Calculated properties

According to RPBE on r2SCAN+rVV10 geometries, a shorted capacitor of polar (Pca21) HfO2 (001) between Mo(110) electrodes (8 cation planes thick, bcc Mo strained to fit the film, abrupt single-domain model, polarization counted from cubic fluorite, with 1/2 O removed and 1/2 N added for each outermost cation at its top interface, polarized toward the top interface) (remark: the same calculation in HSE06 missed its lab check) has an electron barrier (interface that the polarization points away from) of 1.68 eV, an electron barrier (interface that the polarization points toward) of 1.42 eV, a hole barrier (interface that the polarization points away from) of 2.87 eV and a hole barrier (interface that the polarization points toward) of 3.13 eV.

At the r2SCAN level, a Ga atom (with a share of the trapped electrons; neighbours O at 1.87, 1.88 and 1.98 Å; nearest metal Ga at 2.54 Å; 2.83 Å from the defect) at interstitial H (charge -1; as a hydroxyl; nearest metals Ga at 2.4 Å, Ga at 2.6 Å, Zn at 2.7 Å, Ga at 2.8 Å and Ga at 2.8 Å) in amorphous gallium-zinc oxide (1:1 Ga:Zn) (remark: such values missed their lab check; a learned potential made the glass; metals trap two of the electrons) shows a quadrupole coupling C_Q of ⁷¹Ga of 22.0 MHz and a field-gradient asymmetry η of 0.70.

According to ωB97M-V//ωB97X-D3(BJ), gaseous La(NCO)3 (name: tris(isocyanato)lanthanum) has a La 6s share of the extra electron's orbital in the relaxed anion of 45 %, a La 5d share of the extra electron's orbital in the relaxed anion of 43 %, a share of the extra electron's orbital in the relaxed anion that lies outside the free atoms' occupied shells of 12 % and a root-mean-square radius of the extra electron's orbital in the relaxed anion of 2.3 Å.

At the rev-vdW-DF2 level, SiHI2 adsorbed on Ru/Si-terminated CsCl-type RuSi(110) precovered with 16.5 Ru per nm² (0.97 nm² cell) (remark: this method missed its lab check on clean surfaces; the program warned about an electronic state; an adsorbed state may be short-lived) shows a formation energy (against HI(g), SiH4(g) and H2(g)) of -3.27 eV and a change in adsorption energy from the clean surface (positive if weaker) of 0.24 eV.

According to rev-vdW-DF2//r2SCAN+rVV10, W(NtBu)2(NMe2)2 adsorbed on a free monolayer of WSe2 (coverage 0.66 per nm², intact) (remark: not checked against measurements) has an adsorption energy (negative if bound) of -0.75 eV.

According to HSE06 on r2SCAN geometries, a Ga atom (bonded to 4 O at 1.81 to 1.89 Å) in amorphous In-Ga-Zn oxide (In:Ga:Zn = 1:2:1) (defect-free, quenched sample 6) (remark: such values missed their lab check; a learned potential made the glass) has a quadrupole coupling C_Q of ⁷¹Ga of 14.9 MHz.

At the HSE06 ΔSCF on r2SCAN+rVV10 geometries level, an N atom (bonded to 3 H, and to Hf of the surface; donating an H bond to O) of intact adsorbed NH3 on fluorinated monoclinic HfO2(001) surface with 7.6 bridging F atoms per nm² (coverage 0.95 per nm²) (remark: its lab check passed, but had no case like this; one of several forms of this termination; the surface is metastable, as it has a lower form) shows a core-level N 1s binding energy (from the vacuum level of the adsorbate-free surface, calibrated to one measured line) of 406.35 eV.

At the r2SCAN+rVV10 level, a cluster of 2 platinum atoms on the bare (001) face of C54 TiSi2 (lowest form found, including any reaction with the surface) (remark: may include a change of the surface itself; it reacts with the surface, and a lower structure may well be missing; the thin slab distorts; the surface is metastable, as it has a lower form) shows a shortest Pt-Pt distance within the cluster of 3.05 Å, a shortest distance to a surface Si atom of 2.28 Å, a net Bader charge on the cluster of -2.70 e, a net Hirshfeld spin moment on the cluster of 0.0 μB and an adhesion energy against the free cluster frozen in this shape (positive if bound) of 12.52 eV.

At the harmonic transition-state theory on rev-vdW-DF2 level, the reaction Nb(Cp)* → Nb(cyclo[CCHCHCHCH])* + H* on Si-terminated NbSi2(10-12) precovered with 15.6 Si per nm² (1.53 nm² cell) (remark: this method missed its lab check on clean surfaces' barriers; the surface itself rearranges; the layer rearranges into a lower form than its reference; an adsorbed state may be short-lived; the layer has a lower arrangement that the search missed; the saddle has no imaginary mode on a rigid slab; counts from the reactant's rearranged layer; the layer is metastable; the barrier may be too low, as DFT didn't follow the whole path; the saddle is mainly another motion than the bond's breaking; may be too fast, as any rise to the separated fragments isn't counted) shows a log10 of the forward rate constant in s⁻¹ (200 °C) of -3.5, a log10 of the forward rate constant in s⁻¹ (300 °C) of -0.8 and a log10 of the forward rate constant in s⁻¹ (400 °C) of 1.2.

According to HSE06 on r2SCAN geometries, an O atom (bonded to 1 In and 3 Zn at 1.97 to 2.09 Å) in amorphous indium-zinc oxide (1:3 In:Zn) (defect-free, quenched sample 7) (remark: such values missed their lab check; a learned potential made the glass) has a quadrupole coupling C_Q of ¹⁷O of 3.68 MHz.

According to r2SCAN, a complex of a tin atom occupying a gallium lattice site and a cadmium atom occupying a gallium lattice site in GaN (charge 0, atom: Cd with 4 N at 2.16 to 2.21 Å, part of the defect) has a Bader charge of Cd (ground state) of 0.98 e.

According to r2SCAN+rVV10, one He atom in a-Y2O3 (at one cell's lowest site, centred 1.78 Å from the nearest atom of the undisturbed glass, closest contact He to O 2.42 Å, at rest) (remark: a learned potential made the glass; bonds of the glass change; counted from a lower form of the glass) has a Bader charge of He of -0.04 e, a largest displacement of an atom of the glass of 1.16 Å and a strain energy of the glass of 0.04 eV.

According to r2SCAN-D4//ωB97X-D3(BJ), the gas-phase dissociative ionization e⁻ + MnCp(CO)2(N2) → MnCp(CO)(N2) + CO⁺ + 2 e⁻ (remark: the double hybrid and the other functionals disagree; a ground state's spin is unsure) has a thermochemical threshold energy at 0 K of 16.00 eV.

At the HSE06 level, a complex of a niobium atom occupying a zirconium lattice site and a magnesium atom occupying a zirconium lattice site in monoclinic ZrO2 (in its lowest form at each charge) (remark: not checked against measurements) shows a change in formation energy at a hydrostatic volume change of -1.5% (charge -1, Fermi level at the valence band top) of -69 meV, a change in formation energy at a hydrostatic volume change of +1.5% (charge -1, Fermi level at the valence band top) of 78 meV, a change in formation energy at -2% biaxial strain in the (001) plane (charge -1, Fermi level at the valence band top) of -116 meV, a change in formation energy at +2% biaxial strain in the (001) plane (charge -1, Fermi level at the valence band top) of 96 meV, a change in formation energy at -1% strain under uniaxial stress along [100] (charge -1, Fermi level at the valence band top) of 11 meV and a change in formation energy at +1% strain under uniaxial stress along [100] (charge -1, Fermi level at the valence band top) of -9 meV.

At the optB86b-vdW on r2SCAN geometries level, dissolved Be in TiN [Fm-3m] (rich limits set by the pure elements or spontaneous vacancies, ignoring other compounds) (remark: the same calculation in r2SCAN missed its lab check) shows an equilibrium activation energy of diffusion by Ti vacancies, from its most stable site (Ti-rich) of 5.47 eV, an equilibrium activation energy of diffusion by N vacancies, from its most stable site (Ti-rich) of 2.64 eV, an equilibrium activation energy of diffusion by Ti vacancies, from its most stable site (N-rich) of 2.96 eV and an equilibrium activation energy of diffusion by N vacancies, from its most stable site (N-rich) of 10.19 eV.

According to rev-vdW-DF2, the band of the bend of NH bonded to N and two Rh (the higher in wavenumber of 2 such; one mode per cell) at the reacting site after the step N2H4 → NHNH2* + H* (N2H4 dissociates at a bond to H) on bare Rh(111) (1.0 nm² cell) (remark: not checked against measurements; the product may have lower forms) has an infrared intensity (per cell, field normal to the surface) of 0.0 km/mol.

At the r2SCAN level, Cl on O's site in amorphous InGaZnO4 (at an O site originally bonded to In at 2.06 Å, Zn at 2.16 Å, In at 2.21 Å, In at 2.24 Å) (remark: a learned potential made the glass; not checked against measurements; one site in one model; includes a lasting rearrangement of the glass) shows a Fermi level, counted upwards from the conduction band minimum, at which the ion takes two electrons and parts into a neutral O vacancy and a distant ion (charge +1) of 0.49 eV.

At the PBEsol on r2SCAN geometries level, K migration by the vacancy mechanism in Al3Sc [Pm-3m] (on Al's site, paired with a vacancy of Al) (remark: not checked against measurements) shows a solute-vacancy binding energy (positive if they attract) of 0.93 eV.

At the RPBE//rev-vdW-DF2 level, Al(N(CH3)2)I2 adsorbed on Al/Cu-terminated θ-CuAl2(101) (remark: the same calculation in rev-vdW-DF2 missed its lab check) shows an adsorption energy (negative if bound) of -0.95 eV and a formation energy (against Al(s), CH4(g), NH3(g), HI(g) and H2(g)) of -0.75 eV.

At the LAK on r2SCAN geometries level, an O atom (bonded to 3 Ga; 2.41 Å from the defect) at an O vacancy with one H 2.6 Å away (charge -1; as H on metal; the missing O was bonded to 4 Ga; the metals nearest to the vacant site are Ga at 1.5 Å, Ga at 1.8 Å, Ga at 2.3 Å, Ga at 2.3 Å and Ga at 3.3 Å) in amorphous Ga2O3 (remark: such values missed their lab check; a learned potential made the glass; metals trap two of the electrons) shows a quadrupole coupling C_Q of ¹⁷O of 5.36 MHz.

At the HSE06 on r2SCAN geometries level, an In atom (bonded to 5 O at 2.03 to 2.36 Å) in amorphous In-Ga-Zn oxide (In:Ga:Zn = 1:4:1) (defect-free, quenched sample 3) (remark: such values missed their lab check, which had only other elements; a learned potential made the glass) shows a quadrupole coupling C_Q of ¹¹⁵In of 98 MHz.

At the RPBE//rev-vdW-DF2 level, TaI5 adsorbed on Al-terminated Al3Ta(110) precovered with 3.6 CH3CH(CH2)CH3 per nm² (1.4 nm² cell) (remark: the same calculation in rev-vdW-DF2 missed its lab check on clean surfaces; the layer rearranges into a higher form than its reference, and a lower one may exist) shows an adsorption energy (negative if bound) of 1.38 eV.

At the ωB97X-D3(BJ) level, gaseous Sn(Me-amd)2⁺ (doublet, cation of: bis(N,N'-dimethylacetamidinato)tin) shows a Hirshfeld charge on the Sn atom of 0.65 e, a Hirshfeld charge on each N,N'-dimethylacetamidinato ligand of 0.18 e, a Hirshfeld spin population on the Sn atom of 0.63 and a Hirshfeld spin population on each N,N'-dimethylacetamidinato ligand of 0.19.

According to rev-vdW-DF2, S substituting for one Si atom at a depth of 2.1 Å in Sc-terminated ScSi(010) (axes c < a < b) (remark: this method missed its lab check on pure metals; run without spin, though it may be magnetic) has a substitution energy (S taken from gaseous H2S minus H2, Si returned to solid Si) of -0.99 eV.

At the r2SCAN+rVV10 level, CH4 adsorbed on H-terminated diamond(111) (one H per surface C) (coverage 1.14 per nm², intact) shows a deformation energy of the surface of 0.00 eV, a deformation energy of the adsorbate of 0.00 eV, an interaction energy of the deformed adsorbate and surface of -0.12 eV, a nonlocal dispersion term of the adsorption energy of -0.09 eV, a zero-point energy change on adsorption of 0.02 eV and a highest harmonic wavenumber of the adsorbate of 3145 cm-1.

According to binary-encounter-Bethe (BEB) theory on Hartree-Fock orbitals with an ωB97M-V threshold, gaseous PBr3 (name: phosphorus tribromide) (remark: this method missed its lab check) has a peak total electron-impact ionization cross section of 14.7 Å².

At the r2SCAN-D4//rev-vdW-DF2 level, solid Ba(C14H23)2(thf) (C14H23 has SMILES CC(C)c1cc(C(C)C)c(C(C)C)[cH-]1) (molecular crystal, space group C2/c, 2 formula units per primitive cell, hypothetical packing copied from the Sr analogue) (remark: the same calculation in rev-vdW-DF2 missed its lab check on differences between like compounds) shows a sublimation enthalpy at 298 K of 158.5 kJ/mol.

At the r2SCAN level, Mg at the Σ5 (210)[001] symmetric tilt grain boundary in fcc Al (substituting for Al, 1.12 solute atoms per nm²) shows a shortest Mg-Al distance of 3.00 Å and an expansion normal to the boundary, relative to the clean one of 0.03 Å.

At the r2SCAN+rVV10 level, a loss peak (mostly the N-H stretch of weakly hydrogen-bonded NH bonded to two Si) in the infrared difference spectrum (after less before, reacting groups only, field normal to the surface, 20 cm-1 line width) of the step Ru(chd)(CO)3 → Ru(chd)(CO)2* + CO (chd = 1,3-cyclohexadiene) on β-Si3N4(0001) with NH2 and NH coverages of 6.0 and 6.0 nm⁻² (1.5 nm² cell) (remark: such values missed their lab check in r2SCAN+rVV10; the product may have lower forms) shows a harmonic wavenumber of 3397 cm-1.

At the r2SCAN+rVV10 level, a slab model of the orthorhombic Pca21 HfO2 (001) surface (free-standing, 6 cation layers) (polar axis c, 1×2 cell, with 2 × (OH⁻ added on the positive face and H⁺ added on the negative face), doped with 1 Y for Hf and 1 interstitial H per 52 Å² cell, dopants in the middle layers) (remark: not checked against measurements; includes a rearrangement of a face; sensitive to the arrangement of H; its sign can depend on which middle layer the dopants took) shows a change on doping in the vacuum-level step (polarization's positive face minus polarization's negative face) of -1.52 eV.

At the HSEsol level, F on O's site next to Mg on Al's site in θ-Al2O3 [C2/m] (in its lowest form at each charge) (remark: the supercell may bias an open shell's anisotropy; not checked against measurements) shows a lowest principal value of the elastic dipole (positive if it expands the crystal) (charge +1, Fermi level at the valence band top) of 4.5 eV, a middle principal value of the elastic dipole (positive if it expands the crystal) (charge +1, Fermi level at the valence band top) of 10.5 eV and a highest principal value of the elastic dipole (positive if it expands the crystal) (charge +1, Fermi level at the valence band top) of 10.8 eV.

At the transition-state theory on RPBE with r2SCAN+rVV10's prefactor level, an isolated Ta adatom on Ir(100) (remark: the same calculation in r2SCAN+rVV10 missed its lab check on barriers) shows a rate per path of hopping in the easiest direction (25 °C) of 5.2e-13 s⁻¹, a rate per path of hopping in the easiest direction (100 °C) of 4.6e-08 s⁻¹, a rate per path of hopping in the easiest direction (250 °C) of 0.020 s⁻¹ and a rate per path of hopping in the easiest direction (400 °C) of 27 s⁻¹.